r2SCAN+U predicts that monoclinic Li3Mg2Cr3Si4O16 (C2/m) has a mass per unit volume of 3.86 g/cm3 and a decomposition energy (negative if stable) of 105 meV/atom.

r²SCAN gives ZnAl2As2Te (Pca21) a bulk modulus B0 of 65 GPa.

r²SCAN predicts that Hf3Nb6C8 (P-31m) has a computed electronic band gap of 0.00 eV.

r2SCAN+rVV10 predicts that cubic Cd3BeTe4 (P-43m) has an average volume per atom of 31.2 Å^3/atom.

r2SCAN+rVV10 predicts that the (10-2) surface plane of triclinic Tl2WO4 (thallium tungstate) (P-1) has a surface energy per unit area of 0.28 J/m^2.

In the lab, ZnSe (F-43m) shows a formation enthalpy of -163 kJ/mol (298 K). r2SCAN+rVV10 predicts that 4H-zinc selenide has a formation energy of -0.83 eV per atom.

r²SCAN gives monoclinic La3Al2CrO9 (C2) a formation energy of -3.47 eV per atom.

r2SCAN+rVV10 predicts that monoclinic AgMgPS4 (Pc) has an average volume per atom of 21.2 Å^3/atom.

r²SCAN predicts that Tc2P (Pnma) has a net magnetization of 0.00 μ_B/atom.

r2SCAN+U gives Ni18ThO20 (P4/nmm) a rigidity modulus of 99 GPa and a Young's modulus of 255 GPa.

r²SCAN predicts that a Va_Ru^{×} center in monoclinic Ca2RuCl6 (C2/m) (remark: unsure) has a total magnetic moment change ΔM upon vacancy formation of 0.00 μ_B.

a learned potential, on a structure that the potential relaxed and DFT didn't gives monoclinic Hf15TaNi31InAl16 (Pm) a volume of the MLFF-optimized structure without DFT optimization of 14.01 Å^3/atom, a MLFF formation energy E_form of the MLFF-optimised structure without DFT re-optimisation of -0.595 eV per atom and a MLIP energy above competing phases (MLIP-relaxed structure, no DFT relaxation) of 40 meV/atom.

r2SCAN+rVV10 gives Tl2TiO5 (C2/c) a formation energy of -1.72 eV per atom.

r2SCAN, against HSE06's band edges gives interstitial Na in HfB2O5 (P21/c) a donor depth below Ec of 0.92 eV and a deepest defect level measured from the nearest band edge of 0.92 eV.

r2SCAN+rVV10 gives half-Heusler ErNiSb (F-43m) (remark: 4f moments left out) a net magnetization of 0.00 μ_B/atom.

HSE predicts that trigonal ordered Mg0.25Zn0.75Te0.25S0.75 (P3m1) has a computed electronic band gap of 1.33 eV.